Task: estimate the MS-B86bl result for Cd2CuZnO4 (space group P-42m).
Answer: atomic volume 14.0 Å^3/atom

Task: estimate the PBEsol result for CrB-type niobium monoboride (space group Cmcm) (+4.5% shear strain between [001] and [010]).
Answer: softest optical mode frequency at q = 0 (negative if unstable) 226.9 cm⁻¹

Task: estimate the PET-OMAD-S (machine-learned potential) result for In4PSb3 (space group R3m).
Answer: elastic constant C44 18.62 GPa, VRH Poisson's ratio 0.302, empirically predicted hardness HV 3.111 GPa, longitudinal acoustic velocity (polycrystalline average) 3.628 km s⁻¹, polycrystalline transverse sound velocity 1.931 km s⁻¹ and θD from the mean sound velocity 202.0 K

Task: estimate the r2SCAN result for Pd5InGe (space group P4/mmm).
Answer: average DOS within approximately ±0.2 eV of the Fermi level 0.277 states/eV per atom